Calculated properties

PET-MAD-S 1.6 (machine-learned potential) predicts that ordered Zr0.5Ti0.5SnTe4 (C2/m, monoclinic) (remark: doubtful: it includes the strain energy of another functional's geometry) has an enthalpy of mixing ΔH_mix from the R-3m end members Zr3TiTe8 and Sn3TiTe8 of 15.14 meV/atom.